DFT results

Within HSE06 hybrid DFT, the point defect Ti_Cu in CuBC₄N₄ (space group P-43m) (1/4 substitution) is found to have a calculated width of the largest electronic gap close to E_F of 1.697 eV, a calculated E_LUMO − E_HOMO of 0.241 eV, a net μ_spin per cell of 3 Bohr magnetons and a maximum site-projected spin moment of 1.540 Bohr magnetons.